DFT results

Formula  System  Functional  Result
bare Ru(0001)  bis(ethylcyclopentadienyl)ruthenium adsorbed on a full inhibitor layer of methoxytrimethylsilane (bound by SiMe3(OMe) → SiC4H11O* + ½ H2; 2.5 per nm²), 1.57 nm² cell  r2SCAN+rVV10  minimum interatomic distance between C of the adsorbed molecule and H of the inhibitor layer 2.66 Å; height of the precursor's Ru relative to the undisturbed layer's topmost non-H atom 2.7 Å; q_Bader of the adsorbed molecule 0.01 e
bare W(110)  Mo(C6H6)2 adsorbed on a full inhibitor layer of acetic acid (bound by AcOH → C2H3O2* + ½ H2; 7.4 per nm²), 1.48 nm² cell  r2SCAN+rVV10  minimum interatomic distance between C of the adsorbed molecule and H of the inhibitor layer 2.81 Å; height of the precursor's Mo relative to the undisturbed layer's topmost non-H atom 4.8 Å; q_Bader of the adsorbed molecule 0.02 e
bare (100) face of TiN  bis(ethylcyclopentadienyl)ruthenium adsorbed on a full inhibitor layer of isopropanol (bound by iPrOH → C3H7O* + ½ H2; 5.0 per nm²), less one molecule per cell,, surface cell area 1.78 nm²  r2SCAN+rVV10  minimum interatomic distance between C of the adsorbed molecule and H of the inhibitor layer 2.55 Å; height of the precursor's Ru relative to the undisturbed layer's topmost non-H atom 3.1 Å; q_Bader of the adsorbed molecule 0.00 e